DFT results

## DyCo2Si2 (I4/mmm, tetragonal)
r²SCAN results
spectral width of the indefinite-permittivity range: 0.00 eV
mean imaginary part of the interband dielectric function from 800 to 2500 nm: 31

## Sc3Cu2Si4 (C2/m, monoclinic)
r²SCAN results
stiffness matrix element C11: 178 GPa
stiffness matrix element C12: 96.6 GPa
stiffness matrix element C13: 57.6 GPa
stiffness matrix element C22: 237 GPa
stiffness matrix element C23: 58.6 GPa
stiffness matrix element C33: 234 GPa

## Mg3MoN3 (Cmcm, orthorhombic)
HSE results
calculated smallest direct band-gap energy Eg,dir: 0.59 eV

## GeTe (R-3m, rhombohedral)
r2SCAN+rVV10 results
density of states at the Fermi energy including spin-orbit interaction: 0.06 per eV per atom

## Th3Au4 (R-3, rhombohedral)
r²SCAN results
bulk modulus: 108 GPa

## PtInGe (R-3m)
r²SCAN results
remark: metallic, and in good metals electrons carry most of the heat
ratio of bulk modulus to shear modulus: 4.61
longitudinal sound velocity: 3.72 km/s
transverse sound velocity: 1.53 km/s
mean sound velocity vm: 1.73 km/s
Debye temperature: 190 K
lower limit of lattice thermal conductivity: 0.51 W/m-K

## ScCo2Al (Fm-3m)
r²SCAN results
atomic volume: 13 A^3/atom

## CaAgSn (P-6m2, hexagonal)
r²SCAN results
wavelength of the dip in reflectivity: 630 nm
reflectance at the dip minimum: 47 %